Calculated properties

Formula, Theory, Remark, Result
a single W adatom on Cu(111) with Pd in a quarter of its top layer, PBEsol, not checked against measurements; the added element's arrangement is assumed, adatom migration barrier for hopping in the most favourable direction 0.176 eV
one adsorbed Si atom on an Rh(110) substrate, PBEsol, the same calculation in r2SCAN+rVV10 missed its lab check on barriers, adatom migration barrier for hopping in the most favourable direction 0.267 eV; hopping diffusion barrier along the second easiest direction 1.497 eV; adatom–substrate atom exchange barrier 0.675 eV
isolated Au adatom on Ru(0001) under 3% biaxial compressive strain, RPBE, not checked against measurements, adatom migration barrier for hopping in the most favourable direction 0.079 eV
one adsorbed Sb atom on an Ta(110) substrate, PBEsol, the same calculation in r2SCAN+rVV10 missed its lab check on barriers, adatom migration barrier for hopping in the most favourable direction 0.467 eV